## monoclinic hafnia, substitutional C impurity at the O site adjacent to a substitutional Ti impurity at the Hf site (C_O–Ti_Hf), charge -1, spin 1/2, on the O site with 4 Hf at a mean 2.20 Å, about C1 symmetry, nucleus: O with 1 Ti at 2.02 Å and 2 Hf at 2.04 to 2.10 Å, 2.73 Å from the atom with the most spin
hybrid DFT (HSE06) results
remark: this charge is never the stable one
p contribution to the site's PAW-sphere spin magnetisation: 0.010 electrons

## monoclinic zirconium dioxide (space group #14), substitutional Al impurity at the Zr site adjacent to an O monovacancy (Al_Zr–V_O), charge +2, spin 1/2, on the O site with 3 Zr at a mean 2.09 Å, about C1 symmetry, nucleus: O with 1 Al at 1.85 Å and 2 Zr at 2.09 to 2.20 Å, 2.38 Å from the atom with the most spin
hybrid DFT (HSE06) results
p contribution to the site's PAW-sphere spin magnetisation: 0.101 electrons

## wurtzite AlN (space group P63mc), Li on Al's site next to Si on Al's site, charge 0, spin 1/2, about C1 symmetry, nucleus: N with 4 Al at 1.89 to 1.90 Å, 2.88 Å from the atom with the most spin
hybrid DFT (HSE06) results
p contribution to the site's PAW-sphere spin magnetisation: 0.032 electrons

## IGZO (space group #10), substitutional vanadium impurity at the Ga site, Ga and Zn ordered in rows, charge 0, spin 1, about Cs symmetry, nucleus: O with 1 Ga at 1.88 Å, 1 V at 1.93 Å and 1 Zn at 2.00 Å, 1.93 Å from the atom with the most spin, mean of 2 alike
hybrid DFT (HSE06) results
p contribution to the site's PAW-sphere spin magnetisation: 0.002 electrons

## HZO (space group #7), substitutional Co impurity at the Hf site (Co_Hf), polar orthorhombic phase, Hf and Zr in alternate (001) planes, charge -2, spin 3/2, about C1 symmetry, nucleus: O with 2 Zr at 2.08 to 2.20 Å, 1 Hf at 2.16 Å and 1 Co at 2.28 Å, 2.28 Å from the atom with the most spin
hybrid DFT (HSE06) results
p contribution to the site's PAW-sphere spin magnetisation: 0.020 electrons

## hexagonal lanthana, substitutional Zn impurity at the La site (Zn_La), charge +2, spin 3/2, about C3v symmetry, nucleus: O with 5 La at 2.69 to 2.77 Å and 3 O at 2.95 to 3.08 Å, with the most spin, mean of 3 alike
hybrid DFT (HSE06) results
remark: a lower, rearranged state exists; the ground state is unsure
p contribution to the site's PAW-sphere spin magnetisation: 0.691 electrons

## α-quartz SiO2 (space group P3221), Ga on Si's site next to Sn on Si's site, charge 0, spin 1/2, about C1 symmetry, nucleus: O with 1 Ga at 1.98 Å and 1 Sn at 2.00 Å, with the most spin
hybrid DFT (HSE06) results
p contribution to the site's PAW-sphere spin magnetisation: 0.711 electrons

## α-aluminum oxide (space group #167), substitutional Hf impurity at the Al site adjacent to a substitutional Zn impurity at the Al site (Hf_Al–Zn_Al), charge +1, spin 1/2, about C1 symmetry, nucleus: O with 3 Al at 1.88 to 1.99 Å and 1 Zn at 1.95 Å, with the most spin
hybrid DFT (HSE06) results
remark: HSE06, which gave the structure, may spread the hole too far
p contribution to the site's PAW-sphere spin magnetisation: 0.344 electrons

## beta-gallium(III) oxide, substitutional Ca impurity at the Ga site adjacent to a substitutional Fe impurity at the Ga site (Ca_Ga–Fe_Ga), charge -1, spin 5/2, on the Ga site with 6 O at a mean 2.00 Å and the Ga site with 6 O at a mean 2.00 Å, about C1 symmetry, nucleus: O with 2 Ga at 1.83 to 1.97 Å, 1 Fe at 2.07 Å and 1 Ca at 2.31 Å, 2.07 Å from the atom with the most spin
hybrid DFT (HSE06) results
p contribution to the site's PAW-sphere spin magnetisation: 0.068 electrons

## beta-silicon nitride, substitutional Pd impurity at the Si site (Pd_Si), charge -1, spin 3/2, about Cs symmetry, nucleus: N with 2 Si at 1.68 Å and 1 Pd at 1.95 Å, 1.95 Å from the atom with the most spin
hybrid DFT (HSE06) results
remark: the ground state is unsure
p contribution to the site's PAW-sphere spin magnetisation: 0.239 electrons

## wurtzite gallium nitride (space group #186), substitutional B impurity at the Ga site adjacent to a substitutional In impurity at the Ga site (B_Ga–In_Ga), charge +1, spin 1/2, about C1 symmetry, nucleus: N with 4 Ga at 1.95 Å, 2.97 Å from the atom with the most spin
hybrid DFT (HSE06) results
p contribution to the site's PAW-sphere spin magnetisation: 0.033 electrons

## hexagonal germania, substitutional N impurity at the O site adjacent to a substitutional N impurity at the O site (N_O–N_O), charge +1, spin 1/2, about C1 symmetry, nucleus: O with 2 Ge at 1.73 to 1.75 Å, 2.72 Å from the atom with the most spin
hybrid DFT (HSE06) results
p contribution to the site's PAW-sphere spin magnetisation: 0.008 electrons

## MgO (space group Fm-3m), N on O's site next to a vacancy of Mg, charge 0, spin 1/2, about Cs symmetry, nucleus: O with 1 N at 1.42 Å and 3 Mg at 1.99 to 2.29 Å, 1.42 Å from the atom with the most spin
hybrid DFT (HSE06) results
remark: this charge is never the stable one
p contribution to the site's PAW-sphere spin magnetisation: 0.155 electrons

## hexagonal boron nitride, antisite N on the B sublattice adjacent to a H interstitial defect (N_B–H_i), at the measured lattice, charge -2, spin 1/2, about C1 symmetry, nucleus: N with 1 N at 1.35 Å and 2 B at 1.50 to 1.56 Å, part of the defect and with the most spin
hybrid DFT (HSE06) results
p contribution to the site's PAW-sphere spin magnetisation: 0.355 electrons

## zircon-type ZrSiO4, H interstitial defect adjacent to a H interstitial defect (H_i–H_i), charge +1, spin 1/2, about C1 symmetry, nucleus: O with 1 Si at 1.62 Å and 2 Zr at 2.22 to 2.25 Å, 2.25 Å from the atom with the most spin
hybrid DFT (HSE06) results
remark: this charge is never the stable one
p contribution to the site's PAW-sphere spin magnetisation: 0.002 electrons